Computed values

- CH₃N(CH₃)CH₂CHCH₂ adsorbed on Al-terminated theta-CuAl₂(001): rev-vdW-DF2 (remark: this method missed its lab check) adsorption energy (negative values indicate binding) -1.93 eV, formation energy taking CH₄(g), NH₃(g) and H₂(g) as reference states 3.41 eV
- zincblende aluminum phosphide, tantalum interstitial defect (Taᵢ): DD-RSH-CAM (remark: a lower state may be missing; spin-orbit coupling matters here, and is left out; less sure for a partly filled d or f shell; a charge may not be stable; this method missed its lab check) transition level ε(3+/2+) measured from the VBM 0.04 eV, transition level ε(3+/2+) measured down from the CBM 2.45 eV, transition level ε(0/-) measured from the VBM 2.44 eV, transition level ε(0/-) measured down from the CBM 0.05 eV
- SiF₂⁻ formation from gaseous Si(CF₃)F₂ by electron-induced dipolar dissociation with loss of CF₃⁺: CCSD(T)//ωB97X-D3(BJ) (remark: not checked against measurements) thermochemical threshold E_th(0 K) 10.18 eV
- Hf₀.₅Zr₀.₅O₂ (polar orthorhombic Pca2₁) doped with Mg on 3.12% of the cation sublattice and charge-balanced by vacancies on 1.56% of O sites, Zr₁₆Hf₁₅MgO₆₃ SQS (one configuration), (111) film strained biaxially by 0%, collective polarization reversal with role reversal of polar and spacer layers: HSE06 on r2SCAN+rVV10 geometries (remark: not checked against measurements) ΔE_sw (switching barrier) 55.1 meV per formula unit
- cubic RhAl (rhodium aluminide) (Pm-3m, No. 221), suspended (110)-oriented film, 1.05 nm in thickness,, thickness: 5 atomic layers, top-side adsorbate: ordered F at 8 atoms/nm², temperature: 300 K, transport direction: [1-10]: RPBE on rescaled r2SCAN geometries (remark: not checked against measurements) width-normalized ballistic conductance at ΔE_F = -0.2 eV 5.66 G₀/nm, width-normalized ballistic conductance at ΔE_F = -0.1 eV 5.62 G₀/nm, width-normalized ballistic conductance at ΔE_F = +0.1 eV 4.58 G₀/nm, width-normalized ballistic conductance at ΔE_F = +0.2 eV 4.60 G₀/nm
- cubic TiN (titanium nitride) (Fm-3m, No. 225), uniaxial deformation normal to the (111) planes, Poisson effect suppressed: DFT (PBEsol) (remark: past the first instability in r2SCAN) true tensile stress at 51% strain 98.6 GPa
- rhombohedral ZnInGaO₄ (indium gallium zinc oxide) (R3m, No. 160), scandium replacing zinc (Sc_Zn), ordered structure, +1 charge state, defect concentration 1×10²⁰ cm⁻³, electron-phonon scattering neglected: PBEsol (partly with r2SCAN force constants) + T-matrix and Boltzmann transport (remark: the same calculation in r2SCAN missed its lab check on dopants that give free carriers; the defect's scattering is probably a little low; the real, disordered material conducts heat much less well) κ_L (⊥ c, 300 K) 24.2 W/(m K), κ_ph(300 K) along c 18.1 W/(m K)
- 4H-SiC (P63mc), interstitial Ni, 4H polytype, charge +1, spin 1/2, about Cs symmetry, nucleus: C with 4 Si at 1.85 to 2.00 Å and 1 Ni at 1.95 Å, 1.95 Å from the atom with the most spin, mean of 2 alike: DD-PBE0 on HSE06 geometries isotropic HFCC for ¹³C 3.25 MHz, dipolar ¹³C hyperfine coupling constant T (A∥ = a_iso + 2T) 6.76 MHz, net unpaired spin inside the atomic Voronoi polyhedron 0.051 electrons
- amorphous Si₃N₄ surface with 4.3 NH₂ nm⁻² and 4.3 NH nm⁻², reaction [C4H7O2]* + Ru(tmm)(CO)3 → [C4H7O2]Ru(tmm)(CO)2* + CO (Ru(tmm)(CO)3 = tricarbonyl(trimethylenemethane)ruthenium) at a full inhibitor layer of butanoic acid (bound by nPrCOOH + NH2* → C4H7O2* + NH3; 4.3 per nm²), supercell area of 1.16 nm²: r2SCAN+rVV10 (remark: one patch of a glass that a learned potential made; the slab has a lower form) d_TS(Ru–O), reacting atoms 2.71 Å, d_TS(Ru–C), reacting atoms 2.94 Å
- reaction Mo((CH3)3CN)2Cl2* + Si* → Mo((CH3)3CN)2Cl* + SiCl* on Mo(110): rev-vdW-DF2 (remark: this method puts whole depositions too far uphill) surface reaction energy ΔE, each adsorbate in its own cell 0.70 eV
- gas-phase dissociative ionization e⁻ + Zr(MeCp)2(OMe) → Zr(MeCp)(OMe) + MeCp⁺ + 2 e⁻: PBE0-D3(BJ)//ωB97X-D3(BJ) (remark: not checked against measurements; a ground state's spin is unsure) thermochemical threshold E_th(0 K) 12.20 eV
- the gas-phase abstraction SiH(N(CH3)2)3 + H → Si(N(CH3)2)3 + H2: ωB97X-D3(BJ) internuclear separation of the reacting Si–H bond in the first reactant 1.49 Å, first-reactant Mayer bond order for the Si–H bond that undergoes reaction 0.97, Hirshfeld partial charge on the Si atom of the first reactant 0.41 e
- amorphous oxide of In and Ga in the atomic ratio 2:1, O atom (bonded to 2 In and 2 Ga; 3.59 Å from the defect) at an O vacancy (charge +2; the missing O was bonded to 3 In and 1 Ga; nearest metals In at 2.1 Å, Ga at 2.1 Å, In at 2.4 Å, In at 2.7 Å and Ga at 3.1 Å): DFT (r2SCAN) (remark: such values missed their lab check; a learned potential made the glass) ¹⁷O quadrupole coupling C_Q (eQV_zz/h) -2.82 MHz, asymmetry parameter of the nuclear quadrupole interaction 0.70
- HfO2 (Pca21), Ag on Hf's site: r2SCAN with HSE06 band edges (remark: less sure for a partly filled d or f shell; the carriers may be the host's own; a charge may not be stable; the host's gap may be too narrow) transition level ε(+/0) measured from the VBM 0.72 eV, transition level ε(+/0) measured down from the CBM 5.37 eV
- amorphous Al₂O₃ film surface with an areal OH density of 7.2/nm², H2 adsorbed on a full inhibitor layer of isopropanol (bound by iPrOH + OH* → C3H7O* + H2O; 3.6 per nm²), supercell area of 1.11 nm²: r2SCAN+rVV10 (remark: this method missed its lab check on layers' densities and losses; one patch of a glass that a learned potential made; the slab has a lower form) molecular ΔE_ads (negative for binding) -0.12 eV
- gas-phase dissociative ionization e⁻ + Sn(NMe2)2 → Sn(NMe2)⁺ + NMe2 + 2 e⁻: PBE0-D3(BJ)//ωB97X-D3(BJ) (remark: not checked against measurements) thermochemical threshold E_th(0 K) 8.76 eV
- gas-phase reaction Ta(NtBu)H(NEtMe)2 → Ta(NtBu)(NEtMe) + HNEtMe: PBE0-D3(BJ) (remark: not checked against measurements; the saddle lies below the separated products) one-step activation enthalpy at 298 K 238.6 kJ mol⁻¹, one-step activation entropy at 298 K and 1 bar -11 J/(mol K)
- gaseous cyclohexene: binary-encounter-Bethe (BEB) theory on Hartree-Fock orbitals with an ωB97M-V threshold maximum total EI cross section 14.6 Å²
- SiO2 on Si(001) (model 2), Si atom (bonded to 2 O at 1.61 to 1.63 Å and 2 Si at 2.32 to 2.35 Å; 2.3 Å from the defect's centre; 1.3 Å into the Si from the interface) at a regular Si-Si bond with added H (charge 0; spin moment 1 μB; 1.8 Å into the Si from the interface) in a stack: r2SCAN ΔSCF on HSE06 geometries (remark: atoms' shifts narrowly missed their lab check; one small model of the interface; the mean of any spin-split line; atoms move off their sites; the passivant doesn't stay bonded at the defect; the named bond stays whole, and another breaks; the frozen core made Si's shifts 12% too large in test molecules) BE(Si 2p) − mean BE(Si 2p inside defect-free Si) 1.60 eV
- isolated neutral Al–Sb diatomic system, ΔE = E_pair − ΣE_atom, lowest electronic state identified: scalar-relativistic LDA (remark: not checked against measurements) E_int at R = 1.2 Å 45.51 eV, E_int at R = 1.3 Å 30.31 eV, E_int at R = 1.4 Å 20.04 eV, E_int at R = 1.5 Å 12.88 eV, E_int at R = 1.6 Å 7.824 eV, E_int at R = 1.8 Å 1.779 eV
- α-cristobalite SiO₂(101) terminated by 4.9 non-geminal single silanol groups per nm², reaction O-HfCl3* + glycol → O-HfCl2(OCH2CH2OH)* + HCl (co-reactant's ligand exchange; following O-H* + HfCl4 → O-HfCl3* + HCl; the grafted Hf is bonded to one O and one OH of the surface), surface supercell of 1.63 nm²: transition-state theory on HSE06-D3(BJ)//r2SCAN+rVV10 (remark: r2SCAN+rVV10 missed its lab check on barriers; a lower path may exist; the products lie above the transition state) decadic logarithm of the rate per available site in 1/s, from the gas phase over the barrier, at 1 Torr and 400 °C 4.5, log10 k (s⁻¹) for barrier crossing from the adsorbed state, 100 °C 3.2, log10 k (s⁻¹) for barrier crossing from the adsorbed state, 200 °C 5.1, log10 k (s⁻¹) for barrier crossing from the adsorbed state, 300 °C 6.4, log10 k (s⁻¹) for barrier crossing from the adsorbed state, 400 °C 7.3
- amorphous In-Ga-Zn-O (In:Ga:Zn = 1:3:2), O atom (bonded to 2 In and 1 Zn at 1.96 to 2.12 Å), pristine, quenched model 7: DFT (r2SCAN) (remark: such values missed their lab check; a learned potential made the glass) ¹⁷O quadrupole coupling C_Q (eQV_zz/h) 6.17 MHz, asymmetry parameter of the nuclear quadrupole interaction 0.43
- wurtzite AlN (P63mc), interstitial He, in the lowest form on its migration path: hybrid DFT (HSE06) (remark: not checked against measurements) lowest eigenvalue of the elastic dipole tensor in charge state 0 (positive for lattice expansion) 3.5 eV, intermediate principal elastic dipole component, charge 0 (sign convention: positive = expansive) 4.4 eV, highest principal component of the elastic dipole tensor, P_max (charge state 0, positive for expansion of the host) 4.4 eV
- wurtzite-phase AlN (0001) layer between two grounded C-terminated TaC (111) contacts, 8-cation-layer monodomain film, abrupt interfaces, NaCl-type TaC strained to match: r2SCAN+rVV10 (remark: not checked against measurements) out-of-plane electric field E_z inside the film (negative if antiparallel to P) 9.6 MV/cm